First-principles data

[SCAN+rVV10] TaNbVO6 in P4_2nm, No. 102 (remark: not the ground state; doubtful: it includes the strain energy of another functional's geometry): ΔHf = -2.98 eV atom⁻¹
[DFT-HSE06] SrPdCl6 in R-3: ΔHf = -1.18 eV atom⁻¹
[DFT (LDA)] GaIn4P2As3 in Cm, No. 8 (remark: doubtful: it includes the strain energy of another functional's geometry): ΔHf = -0.23 eV atom⁻¹
[DFT-r2SCAN] CoPt2Mo in Cmcm, No. 63 (remark: doubtful: it includes the strain energy of another functional's geometry): ΔHf = -0.17 eV atom⁻¹
[rMS-RPBEl] Mn2Ni3AlS8 in R-3m (remark: doubtful: it includes the strain energy of another functional's geometry): ΔHf = -0.48 eV atom⁻¹
[SevenNet-l3i5 (machine-learned potential)] Sn2NaYS4 in P2/m, No. 10: ΔHf = -1.04 eV atom⁻¹
[DFT-HSE06] Sc4Ag2TlAl in R-3m (remark: doubtful: it includes the strain energy of another functional's geometry): ΔHf = -0.39 eV atom⁻¹
[OFR2] InB4Sb5 in Imm2, No. 44 (remark: doubtful: it includes the strain energy of another functional's geometry): ΔHf = 0.33 eV atom⁻¹
[DFT-r2SCAN] Zr2GeC MAX phase: ΔHf = -0.94 eV atom⁻¹
[DFT-PBEsol] ordered CuS0.5Te0.5 in I-42d, No. 122: ΔHf = -0.12 eV atom⁻¹
[r²SCAN+rVV10] SnTa2ZrSe8 in P2/m, No. 10: ΔHf = -0.94 eV atom⁻¹
[DFT-HSE06] MoPbSe4 in P-1, No. 2: ΔHf = -0.37 eV atom⁻¹
[r²SCAN-L] Al3MoTi4 in P4/mmm, No. 123: ΔHf = -0.35 eV atom⁻¹
[PET-MAD-S 1.6 (machine-learned potential)] RbK2AsF6 in Fm-3m, No. 225: ΔHf = -2.59 eV atom⁻¹
[DFT-HSE06] CsRbAgAs in P21/m: ΔHf = -0.41 eV atom⁻¹
[DFT-r2SCAN] Sn3Ge in I-42d: ΔHf = 0.20 eV atom⁻¹
[DFT-r2SCAN] L12 Mn3Ge in Pm-3m: ΔHf = -0.07 eV atom⁻¹
[BEEF-vdW] W4Ni3 in P6/mmm: ΔHf = 0.09 eV atom⁻¹
[DFT-PBEsol] LaLi3As2 in P-3m1, No. 164: ΔHf = -1.03 eV atom⁻¹
[SevenNet-0 (machine-learned potential)] Ca2HgO2I2 in C2/m: ΔHf = -1.79 eV atom⁻¹
[MACE-MPA-0 (machine-learned potential)] SnIn3Co2Cu2 in Pmm2, No. 25: ΔHf = 0.10 eV atom⁻¹
[SevenNet-0 (machine-learned potential)] Ga3Cu2NiZrSc2 in Imm2, No. 44: ΔHf = -0.56 eV atom⁻¹
[DFT-HSE06] Cd5FeY in P4/mmm, No. 123 (remark: not the ground state): ΔHf = -0.06 eV atom⁻¹
[DFT-PBEsol] Rh2SrSi2 in I4/mmm, No. 139: ΔHf = -0.95 eV atom⁻¹
[DFT (LDA)] YRh3Si2 in P6/mmm: ΔHf = -1.06 eV atom⁻¹
[TM] PbO2 in I41/amd: ΔHf = -0.87 eV atom⁻¹; vs measured: PbO2 (P42/mnm): formation enthalpy -270.1 kJ/mol (298 K)
[DFT-PBEsol] MgZr3Ir2NiZn2 in Amm2: ΔHf = -0.56 eV atom⁻¹
[r²SCAN+rVV10] Pb2CdMgCs4 in C2/m, No. 12 (remark: doubtful: it includes the strain energy of another functional's geometry): ΔHf = -0.25 eV atom⁻¹
[WC] HgPtF6 in R-3, No. 148: ΔHf = -1.62 eV atom⁻¹
[DFT-PBEsol] Pd2Ni in I4/mmm, spins ferromagnetic: ΔHf = 0.01 eV atom⁻¹
[MACE-MPA-0 (machine-learned potential)] Ni4TaZr2Si4 in Imm2, No. 44: ΔHf = -0.79 eV atom⁻¹
[AM05] Mn4WCr3Mo4Si4 in P-43m, No. 215 (remark: doubtful: it includes the strain energy of another functional's geometry): ΔHf = -0.20 eV atom⁻¹